Calculated properties

compound & symmetry & method & formation energy [eV per atom] \\
\hline
MgAl$_{2}$Se$_{4}$ spinel & - & optB86b-vdW & -0.99 \\
MgPt$_{6}$Sn & P4/mmm & hybrid DFT (HSE06) & -0.62 \\